Simulation summary

1. amorphous In-Ga-Zn oxide (In:Ga:Zn = 5:1:3), 40 In atoms, defect-free, quenched sample 5: r2SCAN meta-GGA (remark: such values missed their lab check, which had only other elements; a learned potential made the glass) mean absolute ¹¹⁵In quadrupolar coupling constant C_Q over all sites 206 MHz, average absolute nuclear quadrupole coupling constant (C_Q) of ¹¹⁵In for the 19 sites with 5-fold oxygen coordination 242 MHz, average absolute nuclear quadrupole coupling constant (C_Q) of ¹¹⁵In for the 19 sites with 6-fold oxygen coordination 174 MHz
2. amorphous In-Ga-Zn oxide (In:Ga:Zn = 1:1:2), 18 In atoms, defect-free, quenched sample 8: HSE06 on r2SCAN geometries (remark: such values missed their lab check, which had only other elements; a learned potential made the glass) mean absolute ¹¹⁵In quadrupolar coupling constant C_Q over all sites 217 MHz, average absolute nuclear quadrupole coupling constant (C_Q) of ¹¹⁵In for the 8 sites with 5-fold oxygen coordination 225 MHz, average absolute nuclear quadrupole coupling constant (C_Q) of ¹¹⁵In for the 8 sites with 6-fold oxygen coordination 181 MHz
3. In-Zn-O in the amorphous phase (In:Zn at. ratio 1:2), 24 In atoms, defect-free, quenched sample 5: r2SCAN meta-GGA (remark: such values missed their lab check, which had only other elements; a learned potential made the glass) mean absolute ¹¹⁵In quadrupolar coupling constant C_Q over all sites 188 MHz, average absolute nuclear quadrupole coupling constant (C_Q) of ¹¹⁵In for the 3 sites with 4-fold oxygen coordination 207 MHz, average absolute nuclear quadrupole coupling constant (C_Q) of ¹¹⁵In for the 7 sites with 5-fold oxygen coordination 228 MHz, average absolute nuclear quadrupole coupling constant (C_Q) of ¹¹⁵In for the 14 sites with 6-fold oxygen coordination 163 MHz
4. In-Ga-O in the amorphous phase (In:Ga at. ratio 1:5), 12 In atoms, defect-free, quenched sample 8: HSE06 on r2SCAN geometries (remark: such values missed their lab check, which had only other elements; a learned potential made the glass) mean absolute ¹¹⁵In quadrupolar coupling constant C_Q over all sites 233 MHz, average absolute nuclear quadrupole coupling constant (C_Q) of ¹¹⁵In for the 5 sites with 5-fold oxygen coordination 238 MHz, average absolute nuclear quadrupole coupling constant (C_Q) of ¹¹⁵In for the 6 sites with 6-fold oxygen coordination 228 MHz
5. amorphous In-Zn oxide (In:Zn = 1:5), 12 In atoms, defect-free, quenched sample 3: HSE06 on r2SCAN geometries (remark: such values missed their lab check, which had only other elements; a learned potential made the glass) mean absolute ¹¹⁵In quadrupolar coupling constant C_Q over all sites 197 MHz, average absolute nuclear quadrupole coupling constant (C_Q) of ¹¹⁵In for the 6 sites with 5-fold oxygen coordination 218 MHz, average absolute nuclear quadrupole coupling constant (C_Q) of ¹¹⁵In for the 6 sites with 6-fold oxygen coordination 176 MHz
6. In-Zn-O in the amorphous phase (In:Zn at. ratio 1:1), 36 In atoms, defect-free, quenched sample 5: r2SCAN meta-GGA (remark: such values missed their lab check, which had only other elements; a learned potential made the glass) mean absolute ¹¹⁵In quadrupolar coupling constant C_Q over all sites 178 MHz, average absolute nuclear quadrupole coupling constant (C_Q) of ¹¹⁵In for the 16 sites with 5-fold oxygen coordination 200 MHz, average absolute nuclear quadrupole coupling constant (C_Q) of ¹¹⁵In for the 19 sites with 6-fold oxygen coordination 158 MHz
7. amorphous In2O3, 72 In atoms, defect-free, quenched sample 6: r2SCAN meta-GGA (remark: such values missed their lab check, which had only other elements; a learned potential made the glass) mean absolute ¹¹⁵In quadrupolar coupling constant C_Q over all sites 191 MHz, average absolute nuclear quadrupole coupling constant (C_Q) of ¹¹⁵In for the 3 sites with 4-fold oxygen coordination 231 MHz, average absolute nuclear quadrupole coupling constant (C_Q) of ¹¹⁵In for the 25 sites with 5-fold oxygen coordination 206 MHz, average absolute nuclear quadrupole coupling constant (C_Q) of ¹¹⁵In for the 43 sites with 6-fold oxygen coordination 181 MHz